Simulation summary

## In7PAs4Sb2 [P1, #1], neutral phosphorus-on-arsenic antisite defect (site 3 of 4), supercell of 28 atoms
M06-SX results
calculated largest energy gap near the Fermi level: 0.225 eV
calculated HOMO-LUMO energy gap ΔEHL: 0.225 eV